{"compound": "hydroxylated α-cristobalite SiO2(101) (single silanols, 4.9 OH/nm²)", "system": "Si atom (in C3H9O4Si; bonded to 2 O and C, and to O of the surface) of the adsorbed product of the step O-SiMe2(OMe)* + O3 → O-SiMe(OMe)(OOOMe)* (earlier: SiMe2(OMe)2 binds at O-H and loses OMe as MeOH), coverage = 0.61/nm2", "method": "HSE06 ΔSCF on r²SCAN+rVV10 geometries", "remark": "its lab check passed, but had no case like this; the product may have lower forms", "Si 2p3/2 binding energy (referenced to the vacuum level of the adsorbate-free surface, calibrated to one measured line) [eV]": 108.20, "Si 2p3/2 core-level shift with respect to the substrate line [eV]": -0.49}